Computed values

1. bare (111)-oriented iridium surface, surface Ir atom (bonded to 9 Ir, and to O of the adsorbate; 0.1 Å above the adsorbate-free surface's top heavy atom; one of 4 alike) beside the adsorbed product of the step MoO2Cl2 → MoOCl2* + O*, at a coverage of 0.98/nm²: r²SCAN on r²SCAN+rVV10 geometries (remark: the product may have lower forms) Bader charge on Ir in the ground state 0.10 e, Bader charge on Ir in the core-hole state, including the charge of the hole -0.07 e, max–min spread in initial-state Ir 4f7/2 chemical shifts among like atoms 0.10 eV